formula  symmetry  system  method  remark  result  observed
Nb (niobium)  -  +0.75% uniaxial strain parallel to [001]  vdW-DF2  -  calculated Eg 0.00 eV  unstrained Nb (Im-3m): band gap = 0 eV (a metal, no gap)
tetragonal KCoO2  P4/nmm, #129  ε_biax = +2% in the (001) plane  B3LYP  not the ground state  min. optical phonon freq. at Γ (imag. as negative) 101.7 1/cm  -
TiV2TaSi4  Pmm2  -  r2SCAN  -  D(E) averaged from about 0.2 eV below to about 0.2 eV above EF 0.458 states/eV per atom  -
orthorhombic TiV2Ga3  Cmmm, #65  -2.4% uniaxial strain parallel to [010]  r2SCAN+SOC  -  D(E) averaged from about 0.2 eV below to about 0.2 eV above EF 0.483 states/eV per atom; total energy per atom referenced to zero strain 3.040 meV/atom; σ (uniaxial, tension positive) -2.755 GPa  -
CuGa3As2Se2  P-4m2  -  PBEsol  without LO-TO splitting  highest-frequency Γ mode without LO–TO splitting 270 1/cm  -
cubic Cs2NaZnF6  Fm-3m, #225  at 8 GPa  r2SCAN  doubtful: the average over energy may be far from the value at the Fermi level itself, and can even change the other way  D(E) averaged from about 0.2 eV below to about 0.2 eV above EF 0.902 states/eV per atom  -
α-magnesium hydride  -  at 1.5 GPa  r2SCAN  -  a-axis lattice constant 4.424 Å; c lattice constant 2.973 Å; ρ_calc 1.502 g/cm³; average nearest-neighbor distance ⟨dNN⟩ 1.905 Å; minimum distance from Mg to its nearest neighbors 1.905 Å; d_max from Mg to its first coordination shell 1.925 Å  MgH2 (P42/mnm) at ambient pressure: density = 1.45 g/cm³; MgH2 (α, rutile, P42/mnm) at ambient pressure: a = 4.501, c = 3.01 Å
trigonal Al3BAs3Sb  P3m1, #156  -  PBEsol  -  V/N 21.9 Å^3/atom  -